Computed values

ordered Sn$_{0.125}$Si$_{0.875}$ [P$\bar{4}$m2, #115] | PET-OMat-S (machine-learned potential) | mean lattice thermal conductivity at 300 K 36.54 W/(m K) | lattice thermal conductivity across the c axis at 300 K 44.69 W/(m K) | lattice thermal conductivity along the c axis at 300 K 20.25 W/(m K) | mean lattice thermal conductivity at 300 K with a single isotope of each element 39.69 W/(m K)